Interstitial Ru in rutile GeO2 (P42/mnm) (in the lowest form on its migration path) was studied in DFT-PBEsol (remark: a rival form or path lies close; not checked against measurements), where its defect relaxation volume in charge state +2 at E_F = E_VBM equals 20.1 Å3 and its trace of the relaxation volume tensor for q = +2, E_F at the CBM equals 36.6 Å3.
Within DFT-PBEsol, a H interstitial in zinc-blende CdTe (F-43m) (most stable configuration on the diffusion path) (remark: not checked against measurements) is found to have a defect relaxation volume in charge state +1 at E_F = E_VBM of 20.6 Å3 and a trace of the relaxation volume tensor for q = +1, E_F at the CBM of 31.9 Å3.
Substitutional Ge on the Si site at the (111) intrinsic stacking fault in SiC (F-43m) (net charge 0 e) was studied in r²SCAN (VASP), where its relaxation volume Ω_rel in the bulk-like region distant from the fault equals 3.0 Å3.
Within DFT-HSE06, Ti on Si's site in Si2N2O (Cmc21) (in its lowest form at each charge) (remark: not checked against measurements) is found to have a defect relaxation volume in charge state -1 at E_F = E_VBM of 13.2 Å3 and a trace of the relaxation volume tensor for q = -1, E_F at the CBM of 3.9 Å3.
A Zr atom occupying a Si lattice site in quartz (SiO2) (P3_221) (most favourable atomic arrangement for each defect charge) was studied in DFT-HSE06 (remark: not checked against measurements), where its relaxation volume in charge state 0 equals 23.8 Å3, its dE_f/dε for biaxial strain in the (001) plane, tension positive, q = 0 equals -89 meV/%, its minimum ∂E_form/∂ε over orientations, uniaxial tension along [100] with lateral relaxation, charge state 0 equals -70 meV/% and its strain sensitivity of the defect formation energy under [100] uniaxial tensile stress, signed maximum over orientations (q = 0) equals 12 meV/%.
Within DD-r²SCAN, a N atom occupying an O lattice site neighboring an O vacancy defect in rock-salt MgO (most favourable atomic arrangement for each defect charge) (remark: not checked against measurements) is found to have a defect relaxation volume in charge state -1 at E_F = E_VBM of 6.9 Å3, a trace of the relaxation volume tensor for q = -1, E_F at the CBM of -3.5 Å3, a lowest (most negative or least positive) strain derivative of the formation energy among defect orientations, (001) biaxial tension, charge state -1, Fermi level at the valence band maximum of -112 meV/%, a largest (most positive) strain derivative of the formation energy among defect orientations, (001) biaxial tension, charge state -1, Fermi level at the valence band maximum of -102 meV/%, a strain derivative of the defect formation energy for uniaxial stress along [110] (tensile strain positive), charge state -1, E_F at the VBM, minimum over defect orientations of -52 meV/% and an upper limit over orientations of the formation energy vs. tensile strain slope, uniaxial stress along [110], charge -1, Fermi energy at the valence band edge of -44 meV/%.
A Si atom occupying a Hf lattice site neighboring a Hf vacancy defect in monoclinic HfO2 (most stable configuration on the diffusion path) was studied in DFT-PBEsol (remark: a rival form or path lies close; not checked against measurements), where its defect relaxation volume in charge state -4 at E_F = E_VBM equals 15.4 Å3 and its trace of the relaxation volume tensor for q = -4, E_F at the CBM equals 9.4 Å3.
A H interstitial in wurtzite AlN (most stable configuration on the diffusion path) was studied in DFT-PBEsol (remark: not checked against measurements), where its defect relaxation volume in charge state -1 at E_F = E_VBM equals 3.7 Å3 and its trace of the relaxation volume tensor for q = -1, E_F at the CBM equals -2.9 Å3.
A C interstitial in Pt2Al3 (P-3m1) was studied in DFT-r2SCAN, where its ΔV_rel, 180-site supercell equals 9.6 Å3, its separation between the defect atom and its nearest Al neighbour equals 1.96 Å and its Bader net charge of the carbon atom forming the defect equals -2.38 e.
A Ta atom occupying a Ga lattice site in beta-Ga2O3 (most favourable atomic arrangement for each defect charge) was studied in DFT-HSE06 (remark: not checked against measurements), where its defect relaxation volume in charge state +1 at E_F = E_VBM equals 6.4 Å3 and its trace of the relaxation volume tensor for q = +1, E_F at the CBM equals 13.9 Å3.
Within HSEsol, a F atom occupying an O lattice site neighboring a F interstitial in InGaZnO4 (P2/m) (ordered cation sublattice, most stable configuration taken separately for each charge state) (remark: not checked against measurements) is found to have a defect relaxation volume in charge state +2 at E_F = E_VBM of 14.7 Å3 and a trace of the relaxation volume tensor for q = +2, E_F at the CBM of 22.0 Å3.
Within DFT-HSE06, a F atom occupying an O lattice site in ordered Hf0.5Zr0.5O2 (Pc) (ordered alloy, ground-state structure in each charge state) (remark: not checked against measurements) is found to have a defect relaxation volume in charge state +1 at E_F = E_VBM of 0.7 Å3, a trace of the relaxation volume tensor for q = +1, E_F at the CBM of 2.5 Å3, a rate of change of the formation energy with equibiaxial tensile strain in (001), charge +1, Fermi level at the top of the valence band of -12 meV/% and a linear coefficient of E_f(ε) for uniaxial stress in the [100] direction, ε > 0 in tension, charge state +1, ε_F at the VBM of -25 meV/%.
A Ru interstitial in RuAl (Pm-3m) was studied in DFT-r2SCAN (remark: a host atom left its site as it relaxed), where its ΔV_rel, 216-site supercell equals 27.2 Å3, its separation between the defect atom and its nearest Ru neighbour equals 2.26 Å and its Bader net charge of the ruthenium atom forming the defect equals -1.36 e.
A H interstitial in Mo3Si (Pm-3n) (lowest-energy site, H coordinated by 4 Mo) was studied in DFT-r2SCAN (remark: rough, from a coarse k-mesh), where its relaxation volume ΔV_rel equals 3.4 Å3.
Interstitial Mn in beta-Si3N4 (P63/m) (in the lowest form on its migration path) was studied in DFT-HSE06 (remark: not checked against measurements), where its relaxation volume in charge state 0 equals 2.3 Å3.
A Cu interstitial in anatase (TiO2) (most stable configuration on the diffusion path) was studied in DFT-PBEsol (remark: not checked against measurements), where its defect relaxation volume in charge state +2 at E_F = E_VBM equals 7.7 Å3 and its trace of the relaxation volume tensor for q = +2, E_F at the CBM equals 5.3 Å3.